Simulation summary

1. TaCu<sub>3</sub> [P-6m2, No. 187]: GGA-PBEsol (remark: without LO-TO splitting) highest zone-center phonon 246 cm⁻¹
2. Y2AgAuTe [P-6m2]: MACE-MPA-0 (machine-learned potential) elastic constant C44 18.41 GPa, Poisson's ratio (Hill average) 0.348, longitudinal speed of sound in a polycrystal 3.507 km/s, transverse speed of sound in a polycrystal 1.693 km/s, elastic Debye temperature 188.9 K
3. In<sub>2</sub>AlP<sub>2</sub>As [P3m1, No. 156], (0001) plane strained biaxially by -3%: r²SCAN lattice constant a 3.998 Å, lattice constant c 10.26 Å, density 4.601 g/cm³, mean distance to the nearest neighbour 2.442 Å, shortest distance from In to its first shell of neighbours 2.500 Å, longest distance from In to its first shell of neighbours 2.633 Å
4. SrCu<sub>2</sub>O<sub>2</sub> [I4<sub>1</sub>/amd, No. 141], -1.6% uniaxial deformation along [110]: LDA energy relative to the unstrained cell 0.737 meV/atom, uniaxial stress, positive in tension -1.073 GPa
5. TiAl [Cmcm, No. 63]: SCAN density of states within about 0.4 eV of the Fermi level 0.782 states/eV per atom
6. Ti<sub>2</sub>TaW<sub>2</sub>N<sub>5</sub> [P3m1, No. 156]: OFR2 density of states within about 0.2 eV of the Fermi level 0.415 states/eV per atom
7. Na<sub>3</sub>HgF<sub>6</sub> [R3, No. 146], at p = 8 GPa: HSE12s volume 12.5 Å³ per atom
8. SiSe<sub>2</sub> [Ibam, No. 72], at p = 4 GPa: HSE06+D3 calculated smallest direct gap 2.710 eV